Calculated properties

Calculations on near-interface trivalent silicon (two Si back bonds, one O back bond), HfSiO4 on Si(001) (0.6 Å into the Si from interface 2, the lower (001) face of Si against HfSiO4, total charge 0, reaction: Si-H + HF → Si-F + H2) with HISS (remark: one path at one site in one model; an end point may not be fully relaxed; the path dips below its start; not checked against measurements) yield an E(initial) w.r.t. isolated passivated site (q = 0) + gas-phase HF of -0.13 eV.
Calculations on an O atom (bonded to 3 In and 1 Zn; 3.66 Å from the defect) at an O vacancy holding one H (charge -1; as H on metal; the missing O was bonded to 2 In, 1 Ga and 1 Zn; nearest metals In at 1.8 Å, In at 2.2 Å, Ga at 2.4 Å, Zn at 2.8 Å and Zn at 3.4 Å) in amorphous In-Ga-Zn oxide (In:Ga:Zn = 2:1:3) with HSE06 on r2SCAN geometries (remark: such values missed their lab check; a learned potential made the glass; it may ionize in a larger cell; metals trap two of the electrons, and in HSE06 such forms are almost never as stable as charge +1; includes a lasting rearrangement of the glass) yield a ¹⁷O QCC (C_Q) of 2.69 MHz.